{"compound": "2H-SiC", "space_group": "P6_3mc", "system": "uniaxially strained by +1.6% along [1-100]", "method": "B1WC", "calculated min. direct gap [eV]": 4.916, "experimental value": "unstrained SiC (3C, F-43m): smallest direct gap = 6.0 eV (298 K)"}